First-principles data

With r2SCAN meta-GGA, we obtain for the SrSn5As4(201) surface (P2/m) an E_vac − EF of 3.7 eV.
With r2SCAN meta-GGA, we obtain for the (211) surface of Nb3Ru (Fm-3m) an E_vac − EF of 3.8 eV.
With r2SCAN meta-GGA, we obtain for the Li2PdSn(210) surface (F-43m) an E_vac − EF of 3.7 eV.
With r2SCAN meta-GGA, we obtain for the MnPd4I(001) surface (I4/mmm) an E_vac − EF of 4.9 eV.
Calculations on the NaTiAl2B4(0001) surface (P63/mmc) with r2SCAN meta-GGA yield an E_vac − EF of 2.9 eV.
Calculations on the YGeSb2(010) surface (Cmcm) with r2SCAN meta-GGA yield an E_vac − EF of 4.8 eV.
With r2SCAN meta-GGA, we obtain for the (102) face of triiron aluminide (Fe3Al) (P4/mmm) an E_vac − EF of 4.7 eV.
Calculations on the (001) face of molybdenum monocarbide (MoC) (Immm) with DFT (PBEsol) yield an E_vac − EF of 5.4 eV. When MoC (phase not stated) is measured, the work function is 3.8 eV.